Simulation summary

At the MACE-MPA-0+D3(BJ) (machine-learned potential) level, a neutral Na vacancy (site 1 of 2) in Na2Zn3Te4 [P-43m] (36-atom cell, from the pure elements) shows a defect formation energy of 1.10 eV. According to PBE+D3(BJ), a neutral Li interstitial in WMoS4 [R3m] (24-atom cell, from the pure elements) has a defect formation energy of -0.60 eV.